Calculated properties

Q: What does HSE06 give for Al$_{2}$Ga$_{4}$O$_{9}$ (C2/m, no. 12) (carriers: electrons)?
A: The HSE06 electron effective mass along the lightest direction is 0.32 m_0, the largest principal electron effective mass (HSE06) is 0.82 m_0, the assured HSE06 electron DOS effective mass is 0.41 m_0, the electron Fermi-surface complexity factor calculated with the HSE06 hybrid functional is 1, the assured electron complexity factor (HSE06) is 1 and the min[E$_{CB2}$(k) − E$_{CB1}$(k)] for k near the CBM (HSE06) is 0.82 eV.

Task: estimate the HSE06 result for ordered Mg$_{0.7}$Zn$_{0.3}$O (Pmmn, no. 59) (carriers: electrons).
Answer: HSE06 electron effective mass along the lightest direction 0.34 m_0, largest principal electron effective mass (HSE06) 26.66 m_0, assured HSE06 electron DOS effective mass 0.56 m_0, electron Fermi-surface complexity factor calculated with the HSE06 hybrid functional 1.1, assured electron complexity factor (HSE06) 1.1 and min[E$_{CB2}$(k) − E$_{CB1}$(k)] for k near the CBM (HSE06) 0.47 eV

Q: What does HSE06 give for Y2GeO5 (C2/c) (carriers: electrons)?
A: The HSE06 electron effective mass along the lightest direction is 0.44 m_0, the largest principal electron effective mass (HSE06) is 0.51 m_0, the assured HSE06 electron DOS effective mass is 0.47 m_0, the electron Fermi-surface complexity factor calculated with the HSE06 hybrid functional is 1, the assured electron complexity factor (HSE06) is 1 and the min[E$_{CB2}$(k) − E$_{CB1}$(k)] for k near the CBM (HSE06) is 1.16 eV.